DFT results

compound & symmetry & system & theory & remark & result \\
\hline
SnIn3Ag8 & R3m & +3% uniaxial strain along [0001], other dimensions held & rev-vdW-DF2 & - & density of electronic states g(E) within roughly 0.4 eV on either side of the Fermi level 0.364 states/eV per atom \\
Ga3B2SbN3As3 & P31m & at 3 GPa & DFT-LDA & - & density of electronic states g(E) within roughly 0.4 eV on either side of the Fermi level 0.208 states/eV per atom \\
Hg2Au2Pb3Sb4 & P-3m1 & on the lattice of Ca3Au2Hg2Sb4 & DFT-LDA & doubtful: the average over energy may be far from the value at the Fermi level itself, and can even change the other way & density of electronic states g(E) within roughly 0.4 eV on either side of the Fermi level 0.325 states/eV per atom \\
W5Mo5Nb2 & P2/c & +0.5% biaxial strain in the (001) plane & HISS & - & density of electronic states g(E) within roughly 0.4 eV on either side of the Fermi level 0.331 states/eV per atom; total energy per atom referenced to zero strain 1.487 meV per atom; mean in-plane stress σ_∥ (positive = tensile) 2.924 GPa \\
Cu3AlGa2Te6 & Cm & Cm order with 40% unlike pairs & r2SCAN meta-GGA & - & density of electronic states g(E) within roughly 0.4 eV on either side of the Fermi level 0.151 states/eV per atom; E − E(P31m ordering) -14.36 meV per atom \\
Bi4Pd4TiHf2 & Pm & - & DFT (PBEsol) & - & density of electronic states g(E) within roughly 0.4 eV on either side of the Fermi level 0.571 states/eV per atom \\
V7NbB8 & C2 & +3% biaxial strain in the (001) plane & r2SCAN meta-GGA & - & density of electronic states g(E) within roughly 0.4 eV on either side of the Fermi level 0.370 states/eV per atom; total energy per atom referenced to zero strain 34.57 meV per atom; mean in-plane stress σ_∥ (positive = tensile) 18.46 GPa \\
Mo3VS8 & P-6m2 & +0.75% biaxial strain in the (0001) plane & DFT (PBEsol) & - & density of electronic states g(E) within roughly 0.4 eV on either side of the Fermi level 0.176 states/eV per atom; spin polarization ratio near the Fermi energy -15.18 %; highest spin moment of any atom 0.599 μB \\
Hf5MoC4N2 & C2/m & on the lattice of Hf5ZrC4N2 & BEEF-vdW & - & density of electronic states g(E) within roughly 0.4 eV on either side of the Fermi level 0.274 states/eV per atom \\
Al12RuCu & R-3 & - & r2SCAN meta-GGA & - & density of electronic states g(E) within roughly 0.4 eV on either side of the Fermi level 0.328 states/eV per atom \\
AgCuNi12Rh2 & Cmmm & - & r2SCAN meta-GGA & - & density of electronic states g(E) within roughly 0.4 eV on either side of the Fermi level 1.083 states/eV per atom; spin polarization ratio near the Fermi energy -68.74 %; highest spin moment of any atom 0.787 μB \\
InGaNAs & Pmm2 & - & SCAN & - & density of electronic states g(E) within roughly 0.4 eV on either side of the Fermi level 0.124 states/eV per atom \\
Al3VZr2 & R-3m & spins ferromagnetic & r2SCAN+SOC & - & density of electronic states g(E) within roughly 0.4 eV on either side of the Fermi level 0.737 states/eV per atom; highest spin moment of any atom 1.126 μB; highest atom-resolved orbital moment m_L in absolute value 0.036 μB \\
Sn3In3Pd4 & P2/c & - & DFT (PBEsol) & - & density of electronic states g(E) within roughly 0.4 eV on either side of the Fermi level 0.376 states/eV per atom \\
Ni9Co2Mn & P4/mmm & - & DFT-LDA & - & density of electronic states g(E) within roughly 0.4 eV on either side of the Fermi level 1.274 states/eV per atom; spin polarization ratio near the Fermi energy -53.33 %; highest spin moment of any atom 2.995 μB \\
CoIr9Ru2 & P4/mmm & -0.5% biaxial strain in the (100) plane & r2SCAN meta-GGA & - & density of electronic states g(E) within roughly 0.4 eV on either side of the Fermi level 0.892 states/eV per atom; spin polarization ratio near the Fermi energy -2.32 % \\